Relaxed structures from a DFT study of the aqueous cleavage of the Ti-N bond of Ti(OH)3-NHTi(OH)3 (a cluster model of the oxidised surface of a nitride of Ti) by HF2⁻ with NH4⁺; 3 further explicit waters, its parts already together

They can include metastable forms and fragments. Learned potentials proposed many of the starting structures.

The reactants' complex (2 F, 18 H, 2 N, 9 O and 2 Ti atoms, singlet), relaxed in B3LYP-D4 in a continuum of water:
33
pbc="F F F"
O 0.442 1.938 -2.83
Ti -0.865 1.21 -2.113
O -2.463 1.698 -2.875
O -0.803 1.589 -0.181
N -0.558 -0.798 -2.315
Ti -0.101 -1.894 -0.521
O 0.337 -1.973 1.532
O 0.378 -3.353 -1.107
O -1.934 -1.959 -0.096
F -0.921 -0.674 3.232
F 1.447 1.447 0.837
N 1.024 1.112 3.441
O -2.43 0.294 1.32
O 2.602 0.213 -2.804
O 1.632 -0.719 -0.494
H 0.741 1.985 3.896
H -2.567 2.321 -3.61
H 0.121 1.591 0.271
H 0.196 -0.965 -2.988
H 1.27 -1.912 1.788
H -0.202 -1.451 2.235
H -2.448 -0.538 0.785
H -2.472 -2.757 -0.202
H 1.838 0.732 3.934
H -1.393 -1.247 -2.704
H 1.265 1.294 2.43
H 0.229 0.414 3.464
H -1.912 0.016 2.121
H -1.468 1.111 0.445
H 1.917 0.919 -2.897
H 3.444 0.682 -2.708
H 1.601 0.114 0.072
H 2.051 -0.44 -1.357

The products' complex (2 F, 18 H, 2 N, 9 O and 2 Ti atoms, singlet), relaxed in B3LYP-D4 in a continuum of water:
33
pbc="F F F"
O -2.944 -1.752 -1.158
Ti -1.498 -1.248 -0.531
O -1.649 0.149 0.802
O 0.047 -2.197 -1.134
N -1.5 -2.643 1.18
Ti 1.966 1.973 0.052
O 2.128 0.872 1.318
O -0.133 2.246 0.319
O 1.407 1.08 -1.577
F 2.06 3.755 0.619
F 3.709 2.069 -0.634
N 2.2 -1.809 0.542
O 0.125 -0.156 2.93
O -1.872 2.844 -1.757
O -0.978 0.22 -1.959
H 2.184 -0.8 0.837
H -2.528 0.434 1.091
H -0.028 -3.046 -1.594
H -2.321 -2.528 1.78
H -0.629 2.659 -0.424
H -0.68 1.432 0.54
H -0.007 0.518 -1.852
H 2.109 0.75 -2.156
H 3.089 -2.014 0.077
H -1.475 -3.623 0.888
H 1.4 -2.003 -0.119
H 2.114 -2.408 1.369
H -0.589 -0.088 2.258
H 0.895 0.23 2.454
H -2.756 3.112 -1.461
H -1.686 3.394 -2.535
H -1.482 1.064 -1.937
H -0.679 -2.487 1.772

An intermediate (2 F, 18 H, 2 N, 9 O and 2 Ti atoms, singlet), relaxed in B3LYP-D4 in a continuum of water:
33
pbc="F F F"
O 1.432 -2.629 1.334
Ti 1.332 -1.516 0.081
O 1.537 0.23 0.687
O 2.416 -1.835 -1.41
N -0.604 -1.667 -0.582
Ti -1.825 0.07 -0.385
O -3.258 -0.516 -0.928
O -0.728 0.758 -2.007
O -1.698 -0.275 1.625
F 0.104 1.057 2.726
F -2.096 1.892 0.013
N -0.16 3.317 1.373
O 0.835 -0.821 -3.479
O 1.196 2.269 -0.968
O -1.021 -2.661 2.6
H -0.12 -2.74 2.194
H 1.108 0.524 1.534
H 2.939 -2.636 -1.563
H -0.606 -1.933 -1.572
H 0.004 2.497 2.02
H -0.033 1.422 -1.718
H -1.554 -1.206 1.964
H -0.228 0.121 -2.597
H -1.092 3.182 0.952
H 0.525 3.275 0.6
H -1.08 -2.43 -0.091
H -0.1 4.211 1.868
H 0.402 -1.557 -3.938
H 1.451 -1.246 -2.834
H 1.453 1.506 -0.374
H 1.976 2.471 -1.506
H -0.989 0.293 2.108
H -1.517 -3.426 2.27

An intermediate (2 F, 18 H, 2 N, 9 O and 2 Ti atoms, singlet), relaxed in B3LYP-D4 in a continuum of water:
33
pbc="F F F"
O 1.678 2.526 0.754
Ti 1.737 0.772 0.125
O 3.173 -0.009 0.464
O 1.404 0.706 -1.743
N 0.288 -0.284 1.107
Ti -1.199 -1.563 0.148
O 0.364 -3.221 1.217
O -2.055 -0.343 -0.619
O 0.276 -1.773 -1.43
F -2.069 -1.683 1.789
F -1.919 -3.158 -0.525
N -2.813 1.811 1.006
O -0.832 3.487 -0.05
O -1.097 1.731 -2.186
O 2.602 -2.629 -0.259
H 2.359 2.965 1.285
H 0.042 -4.117 1.036
H 2.11 0.553 -2.389
H -0.28 0.393 1.628
H -1.536 1.004 -1.686
H -2.638 0.955 0.425
H 0.58 -0.892 -1.761
H 1.248 -3.173 0.788
H -3.754 2.176 0.827
H -2.09 2.526 0.741
H 0.726 -0.872 1.822
H 1.115 -2.213 -1.145
H 0.055 3.257 0.307
H -0.899 2.957 -0.882
H -2.728 1.576 2.001
H -0.157 1.437 -2.197
H 2.969 -1.749 0.003
H 3.341 -3.154 -0.6

An intermediate (2 F, 18 H, 2 N, 9 O and 2 Ti atoms, singlet), relaxed in B3LYP-D4 in a continuum of water:
33
pbc="F F F"
O 0.075 1.809 1.545
Ti 0.723 0.364 0.495
O 2.017 -0.259 1.328
O 0.821 -0.936 -1.219
N -0.824 -0.942 1.101
Ti -2.669 -1.393 0.073
O 4.072 0.388 -1.725
O -3.118 0.181 -0.37
O -1.406 -2.149 -1.222
F -3.358 -1.747 1.786
F -3.988 -2.516 -0.691
N -2.663 2.09 1.611
O -0.87 1.418 -1.181
O 3.371 -1.893 -0.395
O 1.964 1.655 -0.732
H 0.516 2.006 2.385
H 3.981 -0.489 -1.278
H 1.574 -1.554 -1.161
H -1.106 -0.625 2.033
H 3.009 -1.427 0.397
H -2.973 1.397 0.886
H -1.787 -2.525 -2.028
H 4.919 0.747 -1.421
H -3.058 1.839 2.523
H -2.98 3.031 1.357
H -0.388 -1.855 1.263
H -0.04 -1.486 -1.309
H -0.643 1.112 -2.071
H -1.748 0.997 -0.985
H -1.609 2.058 1.653
H 3.894 -2.638 -0.065
H 1.513 2.116 -1.457
H 2.779 1.222 -1.127

An intermediate (2 F, 18 H, 2 N, 9 O and 2 Ti atoms, singlet), relaxed in B3LYP-D4 in a continuum of water:
33
pbc="F F F"
O 0.794 1.694 1.798
Ti 1.427 0.169 0.773
O 2.402 -0.645 1.837
O 1.712 -0.851 -0.934
N -0.398 -0.896 1.047
Ti -2.108 -1.007 -0.227
O 2.987 0.785 -2.613
O -2.267 0.63 -0.588
O -0.646 -1.474 -1.712
F -3.217 -1.194 1.258
F -3.277 -1.882 -1.418
N -1.826 2.349 1.573
O 0.228 1.61 -0.998
O -1.664 -3.491 0.223
O 3.018 1.548 -0.017
H 1.093 1.73 2.719
H 3.796 0.383 -2.966
H 2.234 -1.657 -0.81
H -0.766 -0.575 1.948
H -2.396 -3.974 -0.191
H -2.141 1.759 0.768
H -0.662 -2.387 -2.036
H 2.512 0.054 -2.129
H -2.357 2.1 2.413
H -1.978 3.34 1.364
H -0.115 -1.865 1.219
H 0.323 -1.265 -1.453
H 0.551 1.378 -1.881
H -0.709 1.298 -0.977
H -0.79 2.155 1.722
H -1.707 -3.738 1.159
H 2.801 2.483 0.122
H 3.145 1.437 -0.994

An intermediate (2 F, 18 H, 2 N, 9 O and 2 Ti atoms, singlet), relaxed in B3LYP-D4 in a continuum of water:
33
pbc="F F F"
O 1.976 1.738 -1.077
Ti 2.468 0.19 -0.638
O 4.338 0.258 -0.645
O 1.51 -0.841 -1.94
N 1.499 0.112 1.216
Ti -0.189 -1.135 1.505
O 0.623 -2.572 1.355
O -2.244 -1.743 1.633
O -0.726 -0.933 -0.507
F -0.272 -0.857 3.338
F -2.264 1.08 -0.937
N -0.392 2.621 -2.082
O -4.033 -0.529 0.129
O -1.271 1.196 1.518
O 2.995 -2.056 0.079
H -0.401 2.515 -3.102
H 4.769 1.096 -0.872
H 1.814 -1.759 -2.019
H 1.226 1.054 1.506
H -2.608 -1.761 2.532
H -2.94 -1.303 1.051
H 0.542 2.298 -1.699
H 0.042 -0.95 -1.15
H -0.534 3.61 -1.855
H 2.185 -0.215 1.906
H -1.166 2.047 -1.661
H -1.721 1.297 0.644
H -4.408 -1.112 -0.549
H -3.458 0.115 -0.361
H -1.983 1.214 2.174
H -1.317 -0.165 -0.761
H 2.208 -2.402 0.566
H 3.734 -2.109 0.704

The products' complex (2 F, 18 H, 2 N, 9 O and 2 Ti atoms, singlet), relaxed in B3LYP-D4 in a continuum of water:
33
pbc="F F F"
O -2.719 -2.13 -1.281
Ti -1.595 -1.541 -0.218
O -2.125 0.305 0.16
O -0.338 -3.011 0.053
N -2.698 -2.179 1.59
Ti 1.53 2.143 -0.024
O 1.924 0.602 0.551
O -0.499 2.223 0.726
O 0.649 1.637 -1.682
F 1.792 3.256 1.485
F 3.147 2.669 -0.82
N 2.198 -2.005 -0.399
O -0.07 -0.776 1.735
O 0.781 4.403 -0.874
O -0.221 -0.751 -1.644
H 2.158 -1.005 -0.081
H -2.864 0.645 -0.365
H -0.534 -3.823 -0.438
H -3.627 -1.753 1.642
H -1.141 1.46 0.507
H -0.557 2.374 1.681
H 0.081 0.227 -1.692
H 0.087 2.295 -2.117
H 2.422 -2.033 -1.398
H -2.833 -3.193 1.629
H 1.254 -2.453 -0.238
H 2.925 -2.507 0.12
H 0.66 -0.22 1.358
H 0.372 -1.579 2.047
H 1.236 4.666 -1.689
H 1.059 5.06 -0.217
H -0.256 -1.097 -2.547
H -2.198 -1.909 2.44

The reactants' complex (2 F, 18 H, 2 N, 9 O and 2 Ti atoms, singlet), relaxed in B3LYP-D4 in a continuum of water:
33
pbc="F F F"
O 0.531 1.925 -1.812
Ti -0.689 1.061 -1.089
O -1.918 0.699 -2.462
O -0.025 1.191 0.909
N 0.172 -0.9 -1.165
Ti -0.197 -2.329 0.316
O -0.649 -2.08 2.342
O 0.298 -3.827 -0.164
O -2.053 -2.314 -0.061
F -1.596 0.168 2.671
F 2.394 0.593 1.441
N 3.14 1.512 -0.931
O -1.854 2.867 -0.454
O -2.702 0.256 0.244
O 1.751 -1.796 1.067
H 3.716 2.358 -0.889
H -1.692 0.963 -3.366
H 0.933 0.994 1.135
H 1.185 -0.788 -1.258
H 0.099 -2.18 2.951
H -1.07 -1.15 2.538
H -2 3.518 -1.159
H -2.491 -3.065 -0.487
H 3.626 0.805 -1.493
H -0.139 -1.285 -2.062
H 2.21 1.73 -1.364
H 2.957 1.14 0.041
H -2.74 2.599 -0.156
H -0.59 0.822 1.648
H -2.66 -0.712 0.039
H -2.465 0.279 1.201
H 2.484 -2.219 0.594
H 2.033 -0.834 1.237

The reactants' complex (2 F, 18 H, 2 N, 9 O and 2 Ti atoms, singlet), relaxed in B3LYP-D4 in a continuum of water:
33
pbc="F F F"
O 0.505 1.995 -1.859
Ti -0.657 1.092 -1.088
O -1.927 0.671 -2.4
O 0.079 1.272 0.887
N 0.274 -0.834 -1.163
Ti -0.196 -2.349 0.203
O -0.753 -2.327 2.225
O 0.351 -3.816 -0.313
O -2.017 -2.327 -0.307
F -1.292 0.033 2.676
F 2.537 0.649 1.198
N 3.173 1.655 -1.163
O -1.898 2.833 -0.464
O -2.596 0.215 0.335
O 1.627 -1.68 1.123
H 3.72 2.52 -1.107
H -1.767 0.954 -3.313
H 1.055 1.091 1.027
H 1.288 -0.694 -1.171
H -0.988 -1.35 2.492
H -1.534 -2.865 2.434
H -2.652 2.507 0.056
H -2.405 -3.023 -0.857
H 3.659 0.993 -1.776
H 0.05 -1.191 -2.098
H 2.216 1.856 -1.543
H 3.043 1.236 -0.201
H -1.447 3.478 0.104
H -0.409 0.808 1.629
H -2.608 -0.726 0.036
H -2.28 0.158 1.267
H 2.009 -0.737 1.158
H 1.839 -2.096 1.972
